InBi (indium bismuthide) in P4/nmm, (1 0 0)-oriented surface, thickness t = 9.8 Å by DFT (PBEsol) => surface energy 0.49 J m-2
TiPdAlAs in Pmn21, (100) surface, 5.4 Å film by PET-OMat-S (machine-learned potential) => surface energy 1.14 J m-2
HfGe2 (hafnium digermanide) in Cmcm, (0 1 0)-oriented surface, thickness t = 7.4 Å by DFT (PBE) (remark: doubtful: it includes the strain energy of another functional's geometry) => surface energy 1.18 J m-2
MgIn in P4/mmm, (1 1 0)-oriented surface, thickness t = 14.0 Å by PBE+D3(BJ) (remark: doubtful: it includes the strain energy of another functional's geometry) => surface energy 0.85 J m-2
rock-salt nickel monoxide, (0 0 1)-oriented surface, thickness t = 4.1 Å by DFT (r2SCAN) (remark: not the ground state; doubtful: it includes the strain energy of another functional's geometry) => surface energy 0.69 J m-2
monoclinic HfO2 in P21/c, (001) surface, 13.2 Å film by DFT-LDA (remark: doubtful: it includes the strain energy of another functional's geometry) => surface energy 2.00 J m-2
HfTiN2 in P-3m1, (10-10)-oriented surface, thickness t = 7.9 Å by DFT (r2SCAN) (remark: doubtful: it includes the strain energy of another functional's geometry) => surface energy 1.85 J m-2
PbSn4SeTe4 in I4mm, (1 0 0)-oriented surface, thickness t = 9.0 Å by r2SCAN+rVV10 (remark: doubtful: it includes the strain energy of another functional's geometry) => surface energy 0.32 J m-2
InGa3P2As2 in Cm, (010) surface, 8.0 Å film by DFT (PBEsol) => surface energy 0.70 J m-2
Fe3Co2Ni in Cmmm, (1 0 0)-oriented surface, thickness t = 3.8 Å by DFT (PBEsol) => surface energy 2.56 J m-2
GaAlSb2 in Cm, (0 1 0)-oriented surface, thickness t = 11.2 Å by DFT (PBE) => surface energy 0.30 J m-2
MgHg2Te3 in I-4m2, (100) surface, 4.6 Å film by SevenNet-l3i5 (machine-learned potential) => surface energy 0.11 J m-2
PtAgCu2 in Pmm2, (1 1 0)-oriented surface, thickness t = 8.8 Å by DFT-LDA (remark: doubtful: it includes the strain energy of another functional's geometry) => surface energy 1.80 J m-2
fcc metallic lithium, (0 0 1)-oriented surface, thickness t = 15.1 Å by DFT (PBEsol) => surface energy 0.52 J m-2
pyrite-type CdS2 in Pa-3, (0 0 1)-oriented surface, thickness t = 9.4 Å by DFT (PBE) => surface energy 0.26 J m-2
MnTe (manganese(II) telluride) in P6_3/mmc, (11-20)-oriented surface, thickness t = 6.1 Å by DFT-LDA => surface energy 1.07 J m-2
orthorhombic zirconium ruthenium phosphide, (0 1 0)-oriented surface, thickness t = 7.7 Å by DFT (r2SCAN) (remark: doubtful: it includes the strain energy of another functional's geometry) => surface energy 2.43 J m-2
GaInAsSb in P3m1, (11-20)-oriented surface, thickness t = 6.6 Å by MACE-MPA-0 (machine-learned potential) => surface energy 0.40 J m-2
aragonite-type strontium carbonate, (0 0 1)-oriented surface, thickness t = 8.4 Å by CHGNet 0.3.0 (machine-learned potential) => surface energy 0.40 J m-2
HfTa2ZrNbC5 in Imm2, (010) surface, 6.8 Å film by DFT (PBEsol) => surface energy 1.71 J m-2
CoCu in P-3m1, (10-10)-oriented surface, thickness t = 4.4 Å by DFT (PBE) => surface energy 1.81 J m-2
C54 titanium disilicide, (0 0 1)-oriented surface, thickness t = 4.3 Å by DFT (PBE) => surface energy 1.82 J m-2
InAlGaAs3 in C222_1, (1 1 0)-oriented surface, thickness t = 11.0 Å by PET-OMAD-S (machine-learned potential) => surface energy 1.10 J m-2
zinc-blende GaAs in F-43m, (110) surface, 22.0 Å film by DFT-LDA (remark: doubtful: it includes the strain energy of another functional's geometry) => surface energy 0.80 J m-2; vs observed: surface energy = 0.86 J/m² (zinc-blende, (110) face)